At the PBEsol level, HfO2: the (−111) surface of monoclinic HfO2 with 1 O and 4 H added, structure 08e428 shows a total energy change from the initial state of -2.57 eV. According to r²SCAN, Si: the Si(001) surface with 1 As, 1 P and 4 H added, structure 2d3df6 has a total energy change from the initial state of -4.62 eV. According to PBEsol, TiN: the TiN(001) surface with 2 O, 1 W and 3 H added, structure cc15c0 has a total energy change from the initial state of -8.48 eV. At the PBEsol level, C: diamond with 1 B and 1 S added, and 4 C removed, structure c4b95b shows a total energy change from the initial state of -0.35 eV. According to PBEsol, SiO2: α-quartz with 1 F and 2 H added, in charge state −1, structure bd540b has a total energy change from the initial state of -1.01 eV. According to PBEsol, MoS2: monolayer MoS2 with 1 H added and 3 Mo removed, structure f3eee1 has a total energy change from the initial state of -2.66 eV. At the r²SCAN level, GaN: GaN with 2 Mg added, and 2 Ga and 1 N removed, in charge state −1, structure d4ff64 shows a total energy change from the initial state of -0.89 eV. According to PBEsol, AlN: AlN with 1 B, 1 Sc and 1 H added, and 2 Al removed, in charge state −1, structure e4c969 has a total energy change from the initial state of -1.66 eV.